Within HSE06, monoclinic Pt1 Se4 Ta2 Te2 in No. 12 (remark: doubtful: it includes the strain energy of another functional's geometry) is found to have an enthalpy of mixing ΔH_mix from the C2/m end members PtTa2Se6 and PtTa2Te6 of -5.696 meV atom⁻¹.